Computed values

[r2SCAN on HSE06 geometries] diamond cubic silicon, complex formed by a substitutional S impurity and an interstitial Ni atom, charge +1, spin 1/2, about C1 symmetry, nucleus: Si with 4 Si at 2.35 to 2.37 Å, 4.79 Å from the atom with the most spin: site spin magnetisation (Voronoi-cell integration) = 0.024 electrons